Calculated properties

- Sr2CaSi6 in P6/mmm: r2SCAN meta-GGA CIE L* 78, a* value 6, CIELAB b* 35, CIE 1976 a,b chroma 35
- YCo4Ga in P6/mmm: r2SCAN meta-GGA N(E_F) 0.69 per eV per atom
- C4H10N4Si in P21: r2SCAN with spin–orbit coupling spin splitting ΔE_VB 1 meV, CB spin splitting 0.00 meV
- GeMoO4 in I41md: r2SCAN+U ratio of bulk modulus to shear modulus 2.23, longitudinal speed of sound 8.00 km s⁻¹, shear-wave speed c_s 4.24 km s⁻¹, mean acoustic wave velocity 4.74 km s⁻¹, Debye temp. 645 K, amorphous limit of the lattice thermal conductivity 1.9 W m-1 K-1